{"formula": "Mo3Si (trimolybdenum silicide)", "sg": "Pm-3n, No. 223", "case": "substitutional Os impurity at the Mo site, chemical potentials bounded by the elemental phases or spontaneous vacancy formation, competing compounds not considered", "xc": "r²SCAN", "remark": "not checked against measurements", "solution energy of Os under Mo-rich conditions, relative to bulk Os [eV]": 0.88, "solution energy of Os under Si-rich conditions, relative to bulk Os [eV]": 0.44}